DFT results

Lu-substituted AlN in the layered hexagonal phase, kept flat, with Lu at 8.33% cation-site occupancy, clamped to the wurtzite phase's (0001) plane at +1% biaxial strain, one quasi-random Al44Lu4N48 cell by r²SCAN+rVV10 → volume per cation site 19.46 Å³, c/a ratio 1.387, mean in-plane stress (positive if tensile) -24.9 GPa